At the r2SCAN on HSE06 geometries level, Ca on the Y site paired with an O monovacancy in bixbyite yttrium oxide (charge 0, spin 1/2, on the Y site with 6 O at a mean 2.28 Å, about C1 symmetry, nucleus: Y with 5 O at 2.20 to 2.31 Å, 4.24 Å from the atom with the most spin) (remark: the isotropic part lacks core polarization) shows a ⁸⁹Y isotropic hyperfine coupling constant of -73.8 MHz and an anisotropic ⁸⁹Y hyperfine parameter b (A∥ = a + 2b) of -5.34 MHz.